otherwise H-saturated Si(001)-2×1 with one Ge surface layer, band of the antisymmetric Ge-Si stretch of SiH2 bonded to two Ge (one mode per cell) at the reacting site before the step SiH2* → Si* + H2(g) (bridging the two atoms of one dimer (Ge and Ge)), cell area 2.4 nm² by GGA-PBEsol (remark: not checked against measurements; less sure, as it couples to atoms that were held) -> I_IR per cell (E ⊥ surface) 0.0 km/mol
bare Ru(0001) surface, band of the antisymmetric deformation of CH3 bonded to C (2 modes per cell) at the reacting site before the step Et* → CH2=CH2* + H* (earlier: Et is adsorbed alone), cell area 1.0 nm² by GGA-PBEsol (remark: not checked against measurements) -> I_IR per cell (E ⊥ surface) 2.6 km/mol